DFT results

Within r2SCAN, heavily doped ZnSe (F-43m) with 1.56% substitution of Se by Cl ([Cl] = 3.4×10²⁰ cm⁻³) (periodic charge-neutral doping, pristine r2SCAN lattice constants, SOC not included) (remark: not checked against measurements) is found to have an ε_F − ε_c for the undoped host with a jellium background at matched electron concentration of 0.878 eV. Within rev-vdW-DF2, adsorbed Si atom on Si-precovered Rh(211), precoverage 4.5 × 10¹⁴ cm⁻² (supercell area of 1.78 nm²) (remark: this method missed its lab check on clean surfaces) is found to have an energy of formation from SiH4(g) and H2(g) of -1.73 eV. Within r²SCAN ΔSCF on r²SCAN+rVV10 geometries, an N atom (bonded to 2 C and Hf; one of 2 alike) of intact adsorbed Hf(NEtMe)4 on ZrO2(-111) (monoclinic, hydroxylated, bridging OH at 4.5 nm⁻²) (adsorbed at an areal density of 0.75/nm²) (remark: not checked against measurements; at best metastable, as a reacted form is lower; a bond of the surface opens) is found to have an E_B(N 1s) − E_B(N 1s of N bonded to 2 C and one Hf in gaseous TEMAH) of -0.95 eV, an initial-state contribution to the N 1s core-level shift relative to N bonded to 2 C and Hf in gas-phase Hf(NEtMe)4 of -0.06 eV and a N 1s final-state shift vs. N bonded to 2 C and Hf in TEMAHf vapor of -0.89 eV. Within HSE06-D3(BJ), the band of the antisymmetric C-H stretch of CH3 bonded to Si (6 modes per cell) at the reacting site after the step N-H* + SiMe3(NMe2) → N-SiMe3* + HNMe2 on β-Si3N4(10-10) (NH2: 4.5 nm⁻², NH: 4.5 nm⁻²) (1.3 nm² surface cell) (remark: such values missed their lab check in r2SCAN+rVV10; the product may have lower forms) is found to have an intensity-weighted average harmonic wavenumber of 3123 1/cm. One impact of a neutral 25 eV Kr atom on clean Si(100)-p(2×2) (buckled dimers) + 13.5 F/nm² (perpendicular incidence, path 0.72 Å from F lying 1.0 Å above the top and 1.81 Å from Si lying 0.2 Å below the top, slab temperature 0 K, at the time of largest force on the projectile) was studied in r²SCAN+rVV10 on r²SCAN geometries (remark: not checked against measurements; one trajectory, not a mean), where its potential energy U, with U = 0 for the slab at rest and the projectile infinitely far away equals 6.41 eV. Mn in place of one Cu atom in the top plane of the Cu(100) surface was studied in RPBE on rescaled rev-vdW-DF2 geometries (remark: the same calculation in rev-vdW-DF2 missed its lab check on pure metals), where its substitution energy relative to an isolated Mn atom and bulk Cu equals -2.87 eV and its impurity segregation energy, E(this site) − E(same site type 5.4 Å deep) equals 0.10 eV. An In atom (bonded to 6 O; to 5 O without the defect; 3.85 Å from the defect) at interstitial H (charge -1; as H on metal; nearest metals Ga at 1.6 Å, In at 2.5 Å, In at 2.8 Å, In at 3.0 Å and Ga at 3.2 Å) in amorphous In-Ga oxide (In:Ga = 2:1) was studied in r2SCAN (remark: not checked against measurements; a learned potential made the glass; usually not the lowest form at this charge; without the cell's charged background, about 0.2 eV higher per unit of positive charge; with the core hole its sign may differ), where its In 1s binding energy shift without final-state effects, relative to the In average in the defect-free film equals -0.17 eV and its In 1s binding energy shift without final-state effects, relative to the same atom in the absence of the defect equals -0.14 eV. Within PBEsol on HSE06 geometries, the S(N)-Va(N) associate in zincblende BN (charge +1, spin 1/2, about Cs symmetry, nucleus: S with 4 B at 1.79 to 1.87 Å, part of the defect, 2.95 Å from the atom with the most spin) (remark: a lower, rearranged state exists) is found to have an e²Qq/h of ³³S of -4.15 MHz and a Voronoi atomic spin population ρ of 0.019 electrons. A Zn atom (bonded to 5 O at 2.04 to 2.25 Å) in amorphous In-Ga-Zn oxide (In:Ga:Zn = 1:3:6) (defect-free, quenched sample 6) was studied in r2SCAN (remark: such values missed their lab check; a learned potential made the glass), where its C_Q(⁶⁷Zn) equals 28.2 MHz and its quadrupolar asymmetry equals 0.08. P(Si) in HfSiO4 (space group I4_1/amd) (charge -1, atom: P with 3 O at 1.57 to 1.59 Å and 1 Si at 2.31 Å, part of the defect) was studied in r²SCAN ΔSCF (remark: such values missed their lab check, which had only other elements), where its ΔE_B(P 2p) relative to P_Si (q = +1) equals -2.78 eV, its initial-state P 2p binding-energy shift with respect to the P_Si defect with charge +1 equals -2.45 eV and its final-state contribution to the P 2p core-level shift relative to P on the Si site in charge state +1 equals -0.33 eV. Within HSE06, the F(C)-Sc(Si) associate in 4H-SiC (4H polytype, charge -1, spin 1/2, on the hexagonal site of Si and the quasi-cubic site of C, about Cs symmetry, nucleus: Si with 3 C at 1.87 to 1.94 Å, 2.84 Å from the atom with the most spin, mean of 2 alike) is found to have a Voronoi atomic spin population ρ of 0.197 electrons, a PAW-sphere s spin population of the atom of 0.028 electrons, a p contribution to the site's PAW-sphere spin magnetisation of 0.074 electrons and a d-orbital spin population in the atom's PAW sphere of 0.005 electrons. P on Se's site in 2H-WSe2 (space group P63/mmc) (net spin 1 μB at charge 0 and 0 μB at charge -1) was studied in HSE06 (remark: such barriers missed their lab check, and real ones can be far lower), where its Marcus barrier for hole capture in charge state -1 equals 0.07 eV.